| Formula | Space group | Case | Theory | Result |
|---|---|---|---|---|
| ZrTe3 | P21/m | - | r2SCAN+rVV10 | magnetic moment per atom 0.00 μB per atom |
| W2MoMn3B4 | Amm2 | - | r2SCAN meta-GGA | lowest E_f (antisite pair) -0.02 eV |
| Ag8Al7HfTe16 | I-4 | - | DFT (PBEsol) | G 15 GPa; E-modulus 42 GPa |
| MnPd5 | Cmmm | - | r2SCAN meta-GGA | volume per atom 14.9 Å³/atom |
| Y7Al24VO48 | P1 | - | r2SCAN meta-GGA | theoretical band gap Eg 1.12 eV |
| SrLaAuS3 | Cmcm | - | r2SCAN+rVV10 | minimum CB to CB+1 separation ΔE_min around the CBM 0.29 eV; lightest principal electron mass 0.30 m0; electron effective mass in the heaviest direction 0.36 m0; energy of the lowest opposite-spin conduction state above the conduction band minimum 0.00 eV; energy separation to the next conduction band at the CBM 0.43 eV; smallest energy separation to the next band among states near the valence band maximum 0.00 eV |
| UHf2N4 | Cmcm | - | r2SCAN meta-GGA | G 140 GPa; E-modulus 350 GPa |
| La6Sn3O2 | Cmmm | (110) facet | r2SCAN meta-GGA | vacuum work function 3.49 eV |
| Zr2PSe2 | R-3m | - | r2SCAN+rVV10 | ΔHf -1.56 eV per atom |
| BiZn24Ga23O24N24 | Cm | - | r2SCAN meta-GGA | ρ 6.01 g/cc; cohesive energy of the solid 4.03 eV per atom |
| Sc4TiN5 | Immm | - | DFT (PBEsol) | bulk elastic modulus 230 GPa |
| CsAgO | I4/mmm | - | HSE06 hybrid DFT | theoretical band gap Eg 2.72 eV |